Computed values

Calculations on an O atom (bonded to 2 In and 1 Ga; 2.82 Å from the defect) at an O vacancy holding one H (charge +1; as H on metal; the missing O was bonded to 1 In, 1 Ga and 1 Zn; nearest metals Ga at 1.8 Å, Zn at 2.1 Å, In at 2.4 Å, Zn at 3.0 Å and Ga at 3.5 Å) in amorphous InGaZnO4 with r²SCAN (remark: such values missed their lab check; a learned potential made the glass; includes a lasting rearrangement of the glass) yield a ¹⁷O quadrupole coupling C_Q (eQV_zz/h) of 4.69 MHz and an EFG asymmetry parameter η of 0.39.